Al3LaMg9 in C2/m | r2SCAN meta-GGA | reflectance (450 nm) 74 % | reflectance (550 nm) 77 % | reflectance (633 nm) 77 % | reflectance (650 nm) 77 %